Computed values

r²SCAN gives InAuZrMg in #47 a volume per atom of 20.1 A^3/atom.